Solute Mg atoms in Re (space group P6_3/mmc) was studied in optB86b-vdW on r2SCAN geometries (remark: the same calculation in r2SCAN missed its lab check on differences between solutes), where its equilibrium activation enthalpy of vacancy-assisted diffusion, with its most stable site as the zero of energy equals 4.81 eV.